DFT results

amorphous SiO2 with 4.1 OH per nm², band of the scissor of CH2 bonded to C and N (mixed with the antisymmetric deformation of CH3 bonded to C; the higher in wavenumber of 2 such; one mode per cell) at the reacting site before the step O-H* + (O)2Hf(NEtMe)2* → (O)3Hf(NEtMe)* + HNEtMe (earlier: Hf(NEtMe)4 binds at O-H and loses NEtMe as HNEtMe, then the grafted group loses NEtMe as HNEtMe to another O-H), 1.5 nm² cell by rev-vdW-DF2 (remark: not checked against measurements; one small patch, and a learned potential made the glass) -> out-of-plane IR intensity per cell 0.2 km/mol